DFT results

aluminum replacing molybdenum at a (112)[1$\bar{1}$0] symmetrical tilt boundary in C11b MoSi$_2$, 2.44 solutes per nm² of boundary by r2SCAN + Landauer transport (remark: this method missed its lab check on pure metals' clean boundaries; may not be converged; sensitive to the cell, as the crystal has few channels) => ΔRA relative to the clean boundary 3.3 fΩ m², resistance–area product (RA) 18.2 fΩ m², mean electron reflection probability 70.2 %, ballistic Landauer conductance per unit area 0.03865 ×10¹⁵ S/m²
H at an interstitial site in a-InGaZnO$_4$, H in a hydroxyl, charge state q = +1, hydroxyl O attached to Ga at 1.90 Å and to In at 2.17 Å, next O 2.0 Å from this H by DFT (r2SCAN) (remark: a learned potential made the glass; this method's wavenumbers just missed their lab check) => harmonic vibrational frequency of the O-H stretch 3434 cm⁻¹, O-H bond length 0.981 Å, Bader atomic charge of H 0.61 e
ZnO:In (P6₃mc) with [In] = 5.9×10²⁰ cm⁻³ (1.39% of Zn sites), neutral dopants on a regular lattice, r2SCAN cell of the dopant-free crystal, SOC off by TASK on r2SCAN geometries (remark: not checked against measurements) => Fermi-surface band velocity as a fraction of the undoped band's, corrected for folding by the dopant superlattice 0.99, retained spectral weight (unfolded band, Fermi surface) 93 %, site-projected band weight on In (Fermi surface) 5.8 %, host band weight on the substitution site before doping (at the Fermi surface) 0.7 %
oxygen interstitial defect in a-In-Ga-O, In/Ga = 3/1, at a site where it relaxes in charge state 0 to a peroxide ion, with O–In bonds of 2.23 and 2.24 Å on one O and 2.07 and 2.17 Å on the other by HSE06 (relaxed in HSE06) (remark: a learned potential made the glass; not checked against measurements, and a related check on crystals missed; one site in one model) => effective two-electron correlation energy (U_eff) -1.20 eV
BuPO3H2 adsorbed on α-cristobalite SiO2(101) with 4.9 single silanols per nm², undissociated, 0.61 molecules/nm² by rev-vdW-DF2//r2SCAN+rVV10 (remark: the same calculation in r2SCAN+rVV10 missed its lab check) => binding energy to the surface (negative if bound) -1.30 eV
amorphous Si:H at 10 at.% H concentration (cell composition H$_{12}$Si$_{108}$), one triplet O2 molecule, most stable location in one simulation box, center-to-nearest-atom distance in undisturbed glass: 2.8 Å, shortest contact: O···Si 2.49 Å by PBE0-D3(BJ) on r2SCAN+rVV10 geometries (remark: not checked against measurements; a learned potential made the glass; the search can miss sites where the gas takes an electron or reacts; for the intact gas, which may also react with the glass; the gas is partly an ion, which semilocal DFT favours; some of the gas's spin passes to the glass) => ΔE$_{sol}$ (free gas → dissolved state, negative if exothermic) 0.42 eV
an isolated pair of neutral He and Sr atoms, lowest electronic state found, relative to the separate atoms by scalar-relativistic LDA (remark: not checked against measurements) => interaction energy at a separation of 0.3 Å 682.1 eV, interaction energy at a separation of 0.35 Å 493.7 eV, interaction energy at a separation of 0.4 Å 366.7 eV, interaction energy at a separation of 0.45 Å 275.6 eV, interaction energy at a separation of 0.5 Å 208.9 eV, interaction energy at a separation of 0.6 Å 124.0 eV
CF$_3$CFI⁻ formation by electron attachment to gas-phase C$_2$F$_5$I with loss of a neutral fluorine atom, parent molecule: pentafluoroiodoethane by ωB97M-V//ωB97X-D3(BJ) (remark: not checked against measurements) => thermochemical reaction threshold ΔE(0 K) 2.63 eV